First-principles data

At the HSE06+D3 level, tetragonal CoSc2 [I4/mcm] shows a spin moment per Sc atom of 0.00 μB and a spin moment per Co atom of 1.48 μB.